Computed values

Formula & Symmetry & Case & Functional & Remark & Formation enthalpy [eV per atom] & observed \\
\hline
trigonal SnSi5 & P3m1, trigonal & - & LDA & - & 0.1 & - \\
monoclinic ReMoS3Se & Pm, monoclinic & - & MACE-MPA-0 (machine-learned potential) & doubtful: it includes the strain energy of another functional's geometry & -0.6 & - \\
BiVN2Br2 & Amm2 & - & r2SCAN+rVV10 & doubtful: it includes the strain energy of another functional's geometry & 0.4 & - \\
trigonal ordered In0.5Ga0.5P & P3m1, trigonal & - & r²SCAN & - & -0.4 & - \\
Ca2AsCl & P3m1 & - & LDA & doubtful: it includes the strain energy of another functional's geometry & -1.7 & - \\
In2GaAlO6 & Cm & - & PBE+D3(BJ) & doubtful: it includes the strain energy of another functional's geometry & -1.9 & - \\
Ga4Se3S & P3m1 & - & r2SCAN+D3(BJ) & - & -0.7 & - \\
Ni8CN & P4/mmm & - & GGA-PBE & doubtful: it includes the strain energy of another functional's geometry & 0.1 & - \\
rutile germanium dioxide & - & - & GGA-PBE & - & -1.6 & formation enthalpy = -580 kJ/mol (tetragonal, 298 K) \\
tetragonal ordered InP0.5Sb0.5 & P-4m2, tetragonal & P-4m2 order with 33% unlike pairs & GGA-PBE & - & -0.1 & - \\
orthorhombic WTiCN & Pmm2, orthorhombic & - & GGA-PBE & - & -0.5 & - \\
Ge5Si & P-62m & - & PBE+rVV10L & doubtful: it includes the strain energy of another functional's geometry & 0.0 & - \\